Calculated properties

* wurtzite GaN in P63mc, hexagonal, Fe_Ga-N_i associate, charge -1, spin 3/2, about Cs symmetry, nucleus: Ga with 4 N at 1.92 to 1.96 Å, 3.06 Å from the atom with the most spin, mean of 2 alike: PBEsol on HSE06 geometries (remark: the isotropic part lacks core polarization) isotropic ⁶⁹Ga hyperfine coupling a 11.1 MHz, axial ⁶⁹Ga hyperfine coupling b (A∥ = a + 2b) 0.97 MHz
* zincblende GaAs, Sn_Ga-V_Ga associate, charge 0, spin 1, about Cs symmetry, nucleus: Ga with 4 As at 2.44 to 2.47 Å, 2.44 Å from the atom with the most spin: PBEsol on HSE06 geometries (remark: probably depends on the cell's size; the isotropic part lacks core polarization) isotropic ⁶⁹Ga hyperfine coupling a -9.45 MHz, axial ⁶⁹Ga hyperfine coupling b (A∥ = a + 2b) 0.85 MHz
* beta-Ga2O3 in C2/m, monoclinic, In_Ga-V_Ga associate, charge -2, spin 1/2, on the Ga site with 4 O at a mean 1.84 Å and the Ga site with 6 O at a mean 2.00 Å, about Cs symmetry, nucleus: Ga with 6 O at 1.87 to 2.19 Å, part of the defect, 6.53 Å from the atom with the most spin: HSE06 hybrid DFT (remark: the isotropic part lacks core polarization) isotropic ⁶⁹Ga hyperfine coupling a -0.60 MHz, axial ⁶⁹Ga hyperfine coupling b (A∥ = a + 2b) 0.08 MHz
* MgO in Fm-3m, cubic, Ga_Mg-V_Mg associate, charge 0, spin 1/2, about Cs symmetry, nucleus: Ga with 6 O at 1.95 to 2.13 Å, part of the defect, 4.6 Å from the atom with the most spin: r2SCAN on HSE06 geometries (remark: HSE06, which gave the structure, may spread the hole too far; the isotropic part lacks core polarization; in a test radical the isotropic part was over 25% off the all-electron value) isotropic ⁶⁹Ga hyperfine coupling a -3.20 MHz, axial ⁶⁹Ga hyperfine coupling b (A∥ = a + 2b) 0.24 MHz
* zinc-blende GaP in F-43m, Si on Ga's site next to interstitial H, charge +1, spin 1/2, about C3v symmetry, nucleus: Ga with 4 P at 2.35 to 2.36 Å, 5.68 Å from the atom with the most spin, mean of 3 alike: PBEsol on HSE06 geometries (remark: this charge is never the stable one; the isotropic part lacks core polarization) isotropic ⁶⁹Ga hyperfine coupling a 38.1 MHz, axial ⁶⁹Ga hyperfine coupling b (A∥ = a + 2b) 2.26 MHz